Simulation summary

N-doped m-Hf0.5Zr0.5O2 (P21/c), 3.12% of anion sites substituted, with 1.56% compensating O vacancies (clamped to the polar phase's (111) plane at +2% biaxial strain, in its own lowest orientation, one quasi-random Hf16Zr16O61N2 cell) was studied in HSE06 on r²SCAN+rVV10 geometries (remark: not checked against measurements), where its shift of the highest occupied level from its position in the polar Pca2_1 film, using anion alignment equals 0.01 eV and its conduction-band offset relative to the polar Pca21 film (anion-aligned) equals 0.07 eV.